DFT results

Task: estimate the HSE06 result for an As dangling bond (backed by two Ga and one In) with added H near the interface of Al2O3 on In0.5Ga0.5As(110) (0.6 Å into the In0.5Ga0.5As from interface 1, the upper (110) face of In0.5Ga0.5As against Al2O3) (remark: one site in one model; shallow levels aren't counted; a lower structure may be missing).
Answer: stable charge state for E_F from E_V to E_C in In0.5Ga0.5As 0.00 e